DFT (PBEsol) gives Zr6MoWN12 (space group Cm, monoclinic) (+1.5% uniaxial strain along [010], other dimensions held) an electron band mass of 0.90 m_0.
HLE17 gives Ba2CPNIBr (space group Pm, monoclinic) (remark: doubtful) an electron band mass of 2.06 m_0.
HSE06+D3(BJ) predicts that C18H8N4O2 (space group C2/m, monoclinic) has an electron band mass of 1.36 m_0.
DFT (r2SCAN) gives α-manganese sulphate (+4.5% shear strain between [010] and [100]) an electron band mass of 1.67 m_0.
As measured, Nb2O5 (α) has an electron mass of 4 m_e (oxygen-deficient, n-type, Seebeck effect). r²SCAN+rVV10 gives N-niobia (space group C2/m, monoclinic) (-3.6% biaxial strain in the (001) plane, other dimensions held) an electron band mass of 0.83 m_0.
DFT (r2SCAN) predicts that scandium sesquisulfide (Sc2S3) (space group Fddd, orthorhombic) (remark: doubtful) has an electron band mass of 0.48 m_0.
DFT (PBEsol) predicts that HfGeN2O (space group Cc) (-1.5% biaxial strain in the (001) plane, other dimensions held) has an electron band mass of 0.60 m_0.
r²SCAN+rVV10 gives GeBi4Se7 (space group P-3m1, trigonal) an electron band mass of 0.16 m_0.